Computed values

Q: What does harmonic transition-state theory on rev-vdW-DF2 give for the reaction RhCp(CO)2* → Rh(CO)2* + (Cp)* on Rh(100) (remark: this method missed its lab check on barriers; an adsorbate's ring lies on the surface, and has nearly left its metal)?
A: The log10(kf/s⁻¹) at 200 °C is 10.1, the log10(kf/s⁻¹) at 300 °C is 10.6 and the log10(kf/s⁻¹) at 400 °C is 11.0.